Computed values

* rhombohedral Sc2CrFeO6 (R3): GGA-PBE net magnetization 0.2 Bohr magnetons per atom
* monoclinic PtPdSe2S2 (P2_1/c): PET-MAD-S 1.6 (machine-learned potential) atomic volume 22 A^3/atom